Computed values

HI/(2×2)-O/Ru(0001) with a quarter monolayer of hcp-site O (adsorbed as the whole molecule, 0.99 per square nanometre) was studied in rev-vdW-DF2 (remark: at best metastable, as a reacted form is lower in r2SCAN+rVV10), where its shortest adsorbate–surface I–Ru distance equals 2.73 Å. Within ωB97M-V//ωB97X-D3(BJ), the gas-phase addition MoO2(acac)2 + SiH4 → MoH(O)(SiH3O)(acac)2 (acac: acetylacetonate) is found to have an Eckart tunnelling correction κ for the highest-energy TS at 100 °C of 1, an Eckart tunnelling correction κ for the highest-energy TS at 200 °C of 1, an Eckart tunnelling correction κ for the highest-energy TS at 300 °C of 1 and an Eckart tunnelling correction κ for the highest-energy TS at 400 °C of 1. Within r2SCAN+rVV10, a C atom (bonded to H, O and 2 C) of intact adsorbed iPrOH on hydroxylated monoclinic HfO2(-111) surface (2.3 terminal OH/nm², 2.3 bridging OH/nm²) (adsorbate coverage of 0.76 per nm²) is found to have a C-H bond distance of 1.09 Å, a C-O bond distance of 1.45 Å, a lower end of the C–C bond-length range of 1.51 Å, a max. C-C bond distance of 1.52 Å and a z − z(top heavy atom of the adsorbate-free surface) of 1.4 Å. Pt substituting for Si at the interstitial-type Frank partial in cubic Si (silicon) in Fd-3m, #227 (Burgers vector 1/3⟨111⟩, line along ⟨110⟩, fault plane (111), core structure: 5/7 ring, with every atom fourfold, one defect per 15.4 Å of line) was studied in dielectric-dependent r2SCAN hybrid on r2SCAN geometries (remark: the same calculation in r2SCAN missed its lab check), where its defect–dislocation binding energy for q = 0, positive for attraction equals 1.43 eV. Within DFT (r2SCAN), the 11 O atoms (those within 4 Å of the defect) at interstitial H (charge -1; as H on metal; nearest metals Zn at 1.7 Å, In at 1.9 Å, In at 2.6 Å, Zn at 2.7 Å and In at 3.0 Å) in non-crystalline In–Ga–Zn oxide with [In]:[Ga]:[Zn] = 2:1:1 (remark: not checked against measurements; a learned potential made the glass; usually not the lowest form at this charge; without the cell's charged background, about 0.2 eV higher per unit of positive charge) is found to have a site-averaged initial-state O 1s CLBE shift relative to the same sites without the defect of -0.15 eV. the reaction in which water, assisted by HF, cleaves the B–F bond of [B(OH)F2-F]⁻ in aqueous solution (extra explicit H2O: 3, etchant: 1 mol/L, mechanism: dissociative) was studied in ωB97M-V/SMD//B3LYP-D4 (remark: this method missed its lab check; rough, as its top isn't a saddle), where its overall free-energy barrier ΔG‡ (25 °C, largest climb from the reactants or any earlier minimum) equals 84.1 kJ/mol, its common logarithm of the transition-state theory (TST) rate per bond per second in 1 molar etchant at 25 °C equals -1.9 and its dilute-limit log k at 25 °C (k = second-order Eyring rate constant per bond in M⁻¹ s⁻¹) equals -1.9. the second transition state in the aqueous cleavage of the Si-Si bond of Si(OSiH3)(SiH3)2-SiH3 (a cluster model of silicon under its native oxide) by HF2⁻ (3 further explicit waters, etchant at 1 mol/L, direct path with no adduct; at this point: 2 H transfers) was studied in ωB97M-V/SMD//B3LYP-D4, where its IAO net charge q(Si) of the central atom equals 1.11 e and its intrinsic atomic orbital (IAO) charge of the departing silicon equals -0.09 e. Within optB88-vdW//r2SCAN+rVV10, bis(ethylbenzene)molybdenum adsorbed on a full inhibitor layer of 3-hexyne (bound by hexyne → C6H9* + ½ H2; 2.8 per nm²) on bare TiN(100) surface (slab cell with a surface area of 1.78 nm²) (remark: not checked against measurements; a structure isn't fully relaxed; its electronic state is in doubt) is found to have a molecular adsorption energy (negative if bound) of -1.03 eV.